formula & space group & system & theory & remark & result & measured \\
\hline
barium strontium vanadium oxide (Ba3SrV2O8) & Amm2 & - & vdW-DF & doubtful: the result may owe much to the strain of another method's geometry & magnetization M 0.13 μB/atom & - \\
Sc-Ag-Zn compound ScAgZn2 & Fm-3m & - & GGA-PBEsol & - & calculated E_g 0.00 eV & - \\
lanthanum platinum nitride (La2PtN2) & I4/mmm & - & r²SCAN & - & unit-cell parameter a 3.741 angstrom; c lattice constant 12.77 angstrom & - \\
NaPrO2 & I41/amd & - & r²SCAN & - & magnetization M 0.50 μB/atom & - \\
La-In-Ga compound La4InGa2 & R-3m & - & HSE & - & calculated E_g 0.00 eV & - \\
Zr-Fe-Ir compound Zr3Fe2Ir & P4/mmm & copper substitutional on iridium (Cu(Ir)), site fraction 1/4 & r²SCAN & - & density of states within about 0.4 eV of the Fermi energy 0.619 states/eV per atom; spin polarization P close to the Fermi level 10.79 %; total spin magnetic moment of the cell 4.089 μ_B; largest local spin magnetic moment μ_spin 1.434 μ_B & - \\
Al3In3As2Sb4 & Cm & - & MACE-MPA-0 (machine-learned potential) & - & Hill-averaged shear modulus G_H 20.20 GPa; VRH-averaged elastic modulus E 52.87 GPa; VRH Poisson's ratio 0.308; Vickers hardness H_V from an empirical formula 3.051 GPa & - \\
Ga6NP5 & P3m1 & - & HISS & - & calculated largest energy gap near the Fermi level 0.688 eV; calculated energy gap between occupied and unoccupied states 0.688 eV & - \\
Rb2GeAs2 & Ibam & S substituting for As, 1 in 12 & HSE & doubtful: a label or description may not fit the structure that was computed & average of the 2 shortest interatomic distances from the doping site 2.759 angstrom & - \\
yttrium manganese gallium boride (Y2Mn2Ga2B) & C2/m & - & r²SCAN & - & heat of formation -0.28 eV atom⁻¹ & - \\
potassium mercury aluminum sulfide (KHg2AlS4) & I222 & (001) face, d_slab = 12.7 Å & HSE & - & surface energy σ 0.11 J/m² & - \\
titanium chromium carbide (TiCrC) & R3m & (11-20) face, d_slab = 5.9 Å & DFT-LDA & - & density of states within about 0.2 eV of the Fermi energy 0.849 states/eV per atom & - \\
RuIn2 & P4/mmm & Ag substituting for In, 1 in 16 & r²SCAN & - & unit-cell parameter a 4.552 angstrom; c lattice constant 3.034 angstrom; average of the 10 shortest interatomic distances from the doping site 2.957 angstrom; volume change per atom -0.470 % & - \\
Nb-Mo-Sn compound Nb5MoSn2 & P-4m2 & vanadium substitutional on niobium (site 1 of 2), doped with 10% vanadium & BEEF-vdW & - & density of states within about 0.4 eV of the Fermi energy 1.074 states/eV per atom & - \\
potassium hexabromoiridate (K2IrBr6) & C2/m & (001) face, d_slab = 11.9 Å & HSE & - & largest local spin magnetic moment μ_spin 0.677 μ_B & - \\
tetragonal strontium titanium trioxide & I4/mcm & zirconium substitutional on strontium (Zr(Sr)), site fraction 1/8 & GGA-PBEsol & doubtful & substitution energy E_sub 1.98 eV & - \\
dimagnesium silicate (Mg2SiO4) & Cmc21 & - & HISS & - & calculated largest energy gap near the Fermi level 8.101 eV; calculated energy gap between occupied and unoccupied states 8.101 eV & Mg2SiO4 (forsterite, Pnma): band gap = 8.4 eV (single crystal) \\
HgBiAs & - & (11-20) film, about 8 Å thick & v2-sregTM & - & calculated min. direct gap 0.912 eV & - \\
TlScGeCl6 & - & (11-20)-oriented slab, approximately 10 Å thick, indexed in the ordered unit cell, with I on the outermost Cl sites & N12-SX & - & calculated E_g 3.97 eV & - \\
Hf4CN3 & P4/mmm & - & SCAN+rVV10 & - & density of states within about 0.4 eV of the Fermi energy 0.258 states/eV per atom & - \\
titanium ruthenium silicide (Ti2RuSi2) & - & (100)-oriented slab, approximately 9 Å thick, indexed in the ordered unit cell, with Ta on the outermost Ti sites & r²SCAN & - & work function Φ 4.39 eV & - \\
Zr-Pd-Cu compound ZrPd2Cu & Pmmn & tantalum substitutional on zirconium (Ta(Zr)), site fraction 1/8 & HSE & - & substitution energy E_sub 1.26 eV & - \\
Ir5Rh4 & I4/mmm & - & PET-MAD-S 1.6 (machine-learned potential) & - & B_0 275 GPa & - \\
double perovskite InNaCs2Br6 & - & - & r²SCAN & - & calculated largest energy gap near the Fermi level 2.452 eV; calculated energy gap between occupied and unoccupied states 2.452 eV & - \\
ordered Sn0.5Ge0.5Te & Pm & aluminum substitutional on germanium (Al(Ge)) (site 2 of 2), site fraction 1/8 & r2SCAN+rVV10+SOC & doubtful: it includes the strain energy of another functional's geometry & substitution energy E_sub -0.22 eV & - \\
Mn2FeCo & R3m & (11-20) surface, 6.1 Å film & r²SCAN & - & surface energy σ 2.01 J/m² & - \\
Zr4Ta2C5 & C2/m & S substituting for C (site 2 of 3), 1 in 15 & GGA-PBEsol & - & substitution energy E_sub -0.33 eV & - \\
Zn2HgSSe2 & Imm2 & (010) face, d_slab = 6.1 Å & r²SCAN & - & surface energy σ 0.40 J/m² & - \\
calcium platinum germanide (CaPtGe) & Imm2 & - & GGA-PBEsol & without LO-TO splitting & highest Γ-point phonon frequency 234 cm^-1 & - \\
NiTeO4 & P21/c & nitrogen substitutional on oxygen (N(O)) (next to 2 Ni and 1 Te), site fraction 1/24 & GGA-PBEsol & - & calculated energy gap between occupied and unoccupied states 0.058 eV & - \\
UO2Br & - & 2D sheet & HSE & - & magnetization M 0.25 μB/atom & - \\
Ge2ZrTiO6 & R3m & Ga substituting for Ge (site 2 of 2), 1 in 6 & WC & - & total spin magnetic moment of the cell 1 μ_B; largest local spin magnetic moment μ_spin 0.591 μ_B & - \\